DFT results

According to PBEsol, ordered Ta₁.₅Nb₀.₅GaB (Cm) has a bulk modulus of 180 GPa.
According to rVV10, Pt₃TeSSe₄ (P3m1) has a bulk modulus of 54 GPa.
At the PBEsol level, Hf₂GaSi₃ (R3̄m) shows a bulk modulus of 134 GPa.
According to PBEsol, ordered Cs₀.₅K₀.₅MgSb₀.₂₅P₀.₇₅ (I4mm) has a bulk modulus of 23 GPa.
At the SevenNet-l3i5 (machine-learned potential) level, YBO₂Se (Cmc2₁) shows a bulk modulus of 48 GPa.
According to PET-OMat-S (machine-learned potential), BeCd₂Zn₂Te₅ (R3m) has a bulk modulus of 40 GPa.
At the HSE06 level, Hf₃Ni₂Cu (P4/mmm) shows a bulk modulus of 146 GPa.
At the PBEsol level, Zr3Ni2Ga (P4/mmm) shows a bulk modulus of 135 GPa.
At the PET-OMAD-S (machine-learned potential) level, ordered MgSe₀.₂₅Te₀.₇₅ (Cmmm) shows a bulk modulus of 52 GPa.
According to vdW-DF2, ordered Mg₀.₅Zn₀.₅La (P4/mmm) has a bulk modulus of 37 GPa.
At the PET-OMat-S (machine-learned potential) level, MgScZnGa (Pmmm) shows a bulk modulus of 65 GPa.
At the MEAM (force field) level, Mn₄Fe₃Ni (P4/mmm) shows a bulk modulus of 154 GPa.
At the Stillinger-Weber (force field) level, ordered Cd₀.₂₅Zn₀.₇₅Se₀.₅S₀.₂₅Te₀.₂₅ (Cm) shows a bulk modulus of 73 GPa.
At the HSE06 level, MgHfCoGa (F4̄3m) (remark: doubtful: a missing or small moment may come from starting with too little spin, or none) shows a bulk modulus of 122 GPa.
According to PBEsol, Li₂YScSe₄ (P2/m) has a bulk modulus of 48 GPa.
At the HISS level, RbBrCl₂ (R3̄m) shows a bulk modulus of 11 GPa.
At the PBEsol level, K₂NiCl₄ (P4/mmm) shows a bulk modulus of 15 GPa.
At the PBEsol level, CaHfNb2B8 (Immm) shows a bulk modulus of 241 GPa.
At the PBEsol level, Hf₂PdCu (P4/mmm) shows a bulk modulus of 154 GPa.
According to SevenNet-0 (machine-learned potential), CoNiSn₄ (P4/mmm) has a bulk modulus of 86 GPa.
At the PBEsol level, chalcopyrite zinc germanium nitride shows a bulk modulus of 182 GPa.
At the PBEsol level, Ti₃W₃Ge₂Si (P6̄2m) shows a bulk modulus of 200 GPa.
At the PBEsol level, FeNi5 (P-6m2) shows a bulk modulus of 218 GPa.
At the PET-OMat-S (machine-learned potential) level, Ca₂La₄PdPt₅ (I4/mmm) shows a bulk modulus of 70 GPa.
According to SevenNet-l3i5 (machine-learned potential), CdIrF₆ (R3̄) has a bulk modulus of 16 GPa.
According to PBEsol, SrGaB₂S₅O (P1) has a bulk modulus of 49 GPa.
According to PBEsol, KRb₃AuICl₂ (Pm) has a bulk modulus of 14 GPa.
According to SevenNet-0 (machine-learned potential), BaSr₂SnO (P4/mmm) has a bulk modulus of 42 GPa.
According to PET-OMAD-S (machine-learned potential), ordered SrMgSi₀.₅Ge₀.₅ (P4mm) has a bulk modulus of 41 GPa.
According to PBEsol, Al4N3P (Cm) has a bulk modulus of 151 GPa.
According to PBEsol, Cs2GeCl5I (I4mm) has a bulk modulus of 11 GPa.
According to PBEsol, Cs₄RbAgO₂Te (P4/mmm) has a bulk modulus of 20 GPa.